First-principles data

Within WC, monoclinic Co2Mn3Ni7 (P2/m) is found to have a net magnetization of 1.1 Bohr magnetons per atom. rhombohedral Al2BiO6V (R3) (lattice fixed to that of ScBiAl2O6) was studied in GGA-PBEsol, where its net magnetization equals 0.2 Bohr magnetons per atom.